Calculated properties

| crystal | symmetry | system | method | remark | electron affinity χ [eV] |
|---|---|---|---|---|---|
| CsO3 | P21/c | (100) surface, 11.6 Å film | SOGGA | - | 3.37 |
| Cs2Cd2SnTe4 | C2/m | (010) facet, 7.0 Å slab | GGA-PBEsol | - | 2.32 |
| Ba2NH | P-3m1 | (11-20) surface, 3.9 Å film | HSE | - | 0.84 |
| Sr2ZnNBi | P21/m | (010) facet, 8.4 Å slab | SCAN+rVV10 | - | 2.98 |
| BeCdSe2 | Pna21 | (100) facet, 16.8 Å slab | HISS | - | 3.42 |
| Ag2AlBO4 | I-4 | (100) facet, 9.6 Å slab | HSE12s | - | 3.74 |
| CsAgBr2 | - | (100) film, about 10 Å thick, with Au for the outermost Ag | r²SCAN | - | 3.00 |
| YLuO3 | R-3 | (10-11) facet, 9.3 Å slab | HSE | - | 1.51 |
| AgSbTe2 | Fd-3m | (110) facet, 12.0 Å slab | DFT-LDA | - | 4.37 |
| Mg2Pb2SnS5 | R-3m | (11-20) surface, 3.9 Å film | GGA-PBEsol | - | 3.14 |
| YGaF6 | Fm-3m | (001) facet, 4.1 Å slab | BLYP | - | 3.55 |
| Al2BAs3 | Imm2 | (010) facet, 11.4 Å slab | GGA-PBEsol | - | 4.11 |
| BaCuSeF | P4/nmm | (100) facet, 6.2 Å slab | GGA-PBEsol | - | 2.31 |
| SnPtS3Se | Cm | free-standing 2D crystal, 2L | DFT-LDA | doubtful | 5.09 |
| Cu2GeS3 | Cmc21 | (010) facet, 9.6 Å slab | HISS | - | 3.86 |
| InGa3P3Sb | P3m1 | (11-20) surface, 6.0 Å film | r²SCAN | - | 4.46 |